r²SCAN+rVV10 predicts that the etch step O3(g) → O (on 1 Ir) + O2 (on 2 Ir) (O3 breaking its O-O bond) on bare Ir(111) (1.02 nm² cell) (remark: not checked against measurements; no saddle was found) has a reaction barrier with respect to the path's starting point of 0.00 eV.

ωB97M-V//r²SCAN+rVV10 with a CCSD(T) cluster correction predicts that the etch step (*Si)SiF3 + H2O(g) → *SiH + SiF3(OH)(g) (H2O breaking the last Si-Si back bond) on Si(111) with every top Si atom bearing a single H (1.15 nm² supercell) (remark: r2SCAN+rVV10 missed its lab check on barriers) has an Ea from the adsorbed state of 1.75 eV, a transition state energy with respect to the separated reactants of 1.56 eV, a reverse activation energy from the adsorbed products of 2.69 eV and an overall energy barrier, desorption included (largest energy rise from any state to any later state) of 1.75 eV.

RPBE//r²SCAN+rVV10 predicts that the etch step *NH2 + *NH → *N + NH3(g) (NH3 forming from NH2 and a neighbouring NH; once the site has reacted with 3 HCl) on clean (0001) facet of β-Si3N4 (1.50 nm² supercell) (remark: not checked against measurements; the initial surface may have a lower form; the surface is metastable, as it has a lower form) has an activation energy Ea of 1.10 eV, a reverse activation energy from the adsorbed products of 1.35 eV and an overall energy barrier, desorption included (largest energy rise from any state to any later state) of 1.10 eV.

rev-vdW-DF2//r²SCAN+rVV10 gives the reaction SiH3CH3(g) → SiH2CH3* + H* (dissociative adsorption; SiH2CH3 goes to the Ge rest atom and H to the Ge adatom) at an adatom and the nearest rest atom (bare Ge and bare Ge) on clean Ge(111)-2×2 adatom surface (1.66 nm² supercell) (remark: r2SCAN+rVV10 missed its lab check on barriers; a lower path may exist) an Ea from the adsorbed state of 0.89 eV, an ETS relative to separated reactants of 0.63 eV, an Ea,rev of 1.25 eV and an energetic span of the reaction path (largest rise from any state to a later one) of 0.89 eV.

r²SCAN+rVV10 predicts that the reaction O-H* + MoF6 → O-MoF5* + HF (first ligand exchange) on hydroxylated alpha-Al2O3 (0001) surface with 15.3 bridging OH groups per square nanometre (1.37 nm² supercell) (remark: this method missed its lab check on barriers) has an energy barrier measured from an intermediate of 0.34 eV, an ETS relative to separated reactants of -0.70 eV, a reverse activation barrier with an intermediate as starting state of 0.77 eV and an overall activation energy, largest rise from any state to a later one, with desorption included of 0.75 eV.

HSE06-D3(BJ)//r²SCAN+rVV10 with a ωB97M-V cluster correction predicts that the reaction NH2* → NH* + H* (decomposition of an adsorbed fragment; the group's H moves to a surface Si atom that is two bonds from its site) at two neighbouring atoms of a step's edge (Si-NH2 and bare Si) on otherwise H-covered 4H-SiC(000-1) with bilayer steps (2.62 nm² cell) (remark: r2SCAN+rVV10 missed its lab check on barriers) has a reaction barrier of 1.84 eV and an Ea,rev of 0.98 eV.

rev-vdW-DF2//r²SCAN+rVV10 gives the etch step (*O)SiF3 + MeOH(g) → *OH + SiF3(OCH3)(g) (MeOH breaking the last Si-O back bond; once the site has reacted with 2 HF) on amorphous SiO2 with 4.1 OH per nm² (at the Si that starts bonded to F at 1.56, F at 1.57, F at 1.57 and O at 1.60 Å, whose 1.60 Å bond breaks, 1.45 nm² cell) (remark: r2SCAN+rVV10 missed its lab check on barriers; one patch of a glass that a learned potential made; one site of one small amorphous model; the surface is metastable, as it has a lower form) an Ea (from the adsorbed state) of 1.14 eV, a TS energy relative to isolated reactants of 0.44 eV and a reverse activation energy relative to the adsorbed products of 0.78 eV.

rev-vdW-DF2//r²SCAN+rVV10 gives the reaction N-H* + HfCp2Me2 → N-Hf(C5H5)2Me* + CH4 (HfCp2Me2 = bis(cyclopentadienyl)dimethylhafnium) on AlN(0001) with 3/4 ML NH2 and 1/4 ML NH3 on the top-layer Al atoms (surface cell area 1.00 nm²) (remark: r2SCAN+rVV10 missed its lab check on barriers; a higher saddle may lie on the way; an approximate top, which may be no true saddle; the polar slab has an unscreened field; the saddle may be that of another motion) an activation barrier relative to the adsorbed state of 2.25 eV and an ETS relative to the separated reactants of 1.66 eV.

r²SCAN+rVV10 gives the reaction O-H* + Sn(iPr)(NMe2)3 → O-Sn(iPr)(NMe2)2* + HNMe2 (first ligand exchange) on bixbyite-structure In2O3(111) surface hydroxylated with 3.4 bridge-bonded OH per nm² (1.78 nm² supercell) (remark: this method missed its lab check on barriers) an Ea from the adsorbed state of 0.04 eV, an ETS relative to separated reactants of -1.76 eV, a reverse activation energy from the adsorbed products of 0.03 eV and an overall activation energy, largest rise from any state to a later one, with desorption included of 0.90 eV.

optB88-vdW//r²SCAN+rVV10 predicts that the reaction HfCp(NMe2)3 → Hf(C5H5)(NMe2)2* + NMe2* (HfCp(NMe2)3 = (cyclopentadienyl)tris(dimethylamido)hafnium) on amorphous Ta2O5 with 4.7 OH/nm² (surface cell area 1.27 nm²) (remark: r2SCAN+rVV10 missed its lab check on barriers; one patch of a glass that a learned potential made; the slab has a lower form) has an activation barrier relative to the adsorbed state of 0.23 eV and an ETS relative to the separated reactants of -1.82 eV.

rev-vdW-DF2//r²SCAN+rVV10 predicts that the reaction MoCl5 → MoCl4* + Cl* on disordered RuO2 adlayer on Ru(0001) with surface OH coverage of 3.8 per nm² (model of native RuOx on Ru) (surface cell area 1.57 nm²) (remark: r2SCAN+rVV10 missed its lab check on barriers; a lower path may exist; includes a change of the surface's moments; includes a rearrangement of the surface; its electronic state is in doubt; one patch of a glass that a learned potential made; other bonds change too) has an activation barrier relative to the adsorbed state of 0.41 eV.

RPBE//r²SCAN+rVV10 predicts that the reaction SiH2Cl2(g) → SiHCl2* + H* (dissociative adsorption; SiHCl2 goes to the As atom and H to the Si atom) at the two atoms of one dimer (bare Si and bare As) on clean silicon (001) surface with a 2×1 reconstruction (2.36 nm² supercell) (remark: r2SCAN+rVV10 missed its lab check on barriers) has an Ea from the adsorbed state of 0.60 eV, an ETS relative to separated reactants of 0.80 eV, an Ea,rev of 1.29 eV and an energetic span of the reaction path (largest rise from any state to a later one) of 0.80 eV.

HSE06-D3(BJ)//r²SCAN+rVV10 predicts that the reaction MoO2Br2 → MoO2Br* + Br* on amorphous TiO2 with 4.1 OH per nm² (1.46 nm² cell) (remark: r2SCAN+rVV10 missed its lab check on barriers; one patch of a glass that a learned potential made; the saddle may be that of another motion) has an activation barrier relative to the adsorbed state of 0.04 eV and an ETS relative to the separated reactants of -1.28 eV.

r²SCAN+rVV10 predicts that the reaction Si-H* + ZrCl4 → Si-ZrCl3* + HCl (ligand exchange on a hydrogen-ended surface) on hydrogen-terminated (100) surface of Si0.5Ge0.5 (2×1 reconstruction, one H per dimer atom) (1.22 nm² supercell) (remark: not checked against measurements; one random arrangement of the alloy) has an Ea from the adsorbed state of 1.62 eV, an ETS relative to separated reactants of 1.12 eV, a reverse activation energy from the adsorbed products of 0.19 eV and an overall activation energy, largest rise from any state to a later one, with desorption included of 1.86 eV.

HSE06-D3(BJ)//r²SCAN+rVV10 predicts that the reaction O-H* + Ru(EtCp)(NC4H4) → O-Ru(NC4H4)* + EtCpH (Ru(EtCp)(NC4H4) = (ethylcyclopentadienyl)(pyrrolyl)ruthenium) on hydroxylated m-ZrO2(-111) surface (4.5 bridging OH/nm²) (surface cell area 1.33 nm²) (remark: r2SCAN+rVV10 missed its lab check on barriers; a higher saddle may lie on the way) has an activation barrier relative to the adsorbed state of 2.26 eV and an ETS relative to the separated reactants of 0.39 eV.

rev-vdW-DF2//r²SCAN+rVV10 predicts that the reaction [C4H3N]H* + MoCl5 → [C4H3N]MoCl4* + HCl at a full inhibitor layer of pyrrole (bound by pyrrole → C4H4N* + ½ H2; 4.7 per nm²) on clean W(110) surface (surface cell area 1.48 nm²) (remark: not checked against measurements; from a constrained structure, not a true saddle; the adsorbed precursor is ionized, so this holds only at about one per cell) has an activation barrier relative to the adsorbed state of 1.40 eV.

HSE06-D3(BJ)//r²SCAN+rVV10 gives the ligand transfer F* + HCl → Cl* + HF, which hands Cl to a top Al atom (originally bonded to 6 F) on 6-coordinate surface site on α-AlF3(01-12) (1.92 nm² supercell) (remark: r2SCAN+rVV10 missed its lab check on barriers; a higher saddle may lie on the way; a lower path may exist; the barrier may be largely the molecule's release from another site; the saddle may be that of another motion) an Ea from the adsorbed state of 1.39 eV, a transition state energy with respect to the separated reactants of 0.40 eV, a reverse activation energy from the adsorbed products of 1.45 eV and an overall energy barrier, desorption included (largest energy rise from any state to any later state) of 1.39 eV.

rev-vdW-DF2//r²SCAN+rVV10 gives the reaction Mo(C6H6)2 → Mo(C6H6)* + C6H6 on OH-covered Cu2O(100) (5.6 bridging OH per nm²), a model for native Cu oxide (surface cell area 1.43 nm²) (remark: r2SCAN+rVV10 missed its lab check on barriers; a higher saddle may lie on the way; a lower path may exist; an unconfirmed saddle; its electronic state is in doubt) an activation barrier relative to the adsorbed state of 1.61 eV.

rev-vdW-DF2//r²SCAN+rVV10 gives the reaction [CH3S]* + MoCl5 → Cl* + [CH3S]MoCl4 at a full inhibitor layer of methanethiol (bound by MeSH → CH3S* + ½ H2; 6.2 per nm²) on bare TiN(100) (1.78 nm² cell) (remark: not checked against measurements; from a constrained structure, not a true saddle; its electronic state is in doubt; the adsorbed precursor is ionized, so this holds only at about one per cell) an activation barrier relative to the adsorbed state of 1.01 eV.

rev-vdW-DF2//r²SCAN+rVV10 predicts that the etch step *RuBr + *Br → RuBr2(g) (the Ru is an adatom, and takes Br from the terrace) on Ru(0001) with 1.0×10¹⁴ Br/cm² on its terrace (1.01 nm² supercell) (remark: not checked against measurements; a higher saddle may lie on the way; its electronic state is in doubt) has an activation energy Ea of 0.18 eV.

rev-vdW-DF2//r²SCAN+rVV10 predicts that the reaction H* + H* → H2(g) (recombinative desorption) at neighbouring atoms of two dimers in one row (Si-H and Sn-H) on otherwise bare Si(001)-(2×1) (2.36 nm² supercell) (remark: r2SCAN+rVV10 missed its lab check on barriers; a state with two lone dangling bonds may have a lower, spin-polarized form) has a reaction barrier of 1.15 eV and a reverse activation energy from the adsorbed products of 0.33 eV.

r²SCAN+rVV10 predicts that the etch step SOCl2(g) → Cl (on 2 Hf) + SOCl (on 2 Hf and 1 O) (SOCl2 breaking its S-Cl bond) on bare (001) surface of monoclinic HfO2 (1.06 nm² supercell) (remark: not checked against measurements; no saddle was found; the barrier from the intact adsorbed state is unknown; the surface is metastable, as it has a lower form) has a reaction barrier with respect to the path's starting point of 0.00 eV.

rev-vdW-DF2//r²SCAN+rVV10 gives the reaction benzaldehyde → C7H5O* + H* (by C-H scission) on clean Cu(111) surface (surface cell area 0.88 nm²) (remark: r2SCAN+rVV10 missed its lab check on barriers) an activation barrier relative to the adsorbed state of 0.82 eV and an ETS relative to the separated reactants of 0.36 eV.

RPBE//r²SCAN+rVV10 predicts that the reaction O-H* + TiCl4 → O-TiCl3* + HCl (first ligand exchange) on hydroxyl-terminated β-Ga2O3(010), 5.8 terminal OH and 5.8 bridging OH per nm² (1.37 nm² supercell) (remark: r2SCAN+rVV10 missed its lab check on barriers; other bonds change too) has an energy barrier measured from an intermediate of 0.58 eV, an ETS relative to separated reactants of 0.34 eV, a reverse activation barrier with an intermediate as starting state of 0.63 eV and an overall activation energy, largest rise from any state to a later one, with desorption included of 0.58 eV.

r²SCAN+rVV10 predicts that the reaction Ru(tmm)(CO)3 → Ru(tmm)(CO)2* + CO (Ru(tmm)(CO)3 = tricarbonyl(trimethylenemethane)ruthenium) on amorphous InGaZnO4 with 6.9 OH/nm² (surface cell area 1.16 nm²) (remark: this method missed its lab check on barriers; one patch of a glass that a learned potential made; the slab has a lower form) has an activation barrier relative to the adsorbed state of 1.49 eV and an ETS relative to the separated reactants of 0.67 eV.

RPBE//r²SCAN+rVV10 gives the reaction Mg(C5H5)2(g) → MgC5H5* + C5H5* (dissociative adsorption; MgC5H5 goes to the N atom and C5H5 to the Ga atom) at two top atoms that surface each other across a trough (bare Ga and bare N) on unpassivated clean GaN(10-10) surface (1.32 nm² supercell) (remark: r2SCAN+rVV10 missed its lab check on barriers; a higher saddle may lie on the way; a lower path may exist; crowded by its periodic images; the saddle covers only a later part of the step) a barrier height with respect to the start of the path of 0.42 eV, an ETS relative to separated reactants of -0.38 eV and an Ea,rev of 0.04 eV.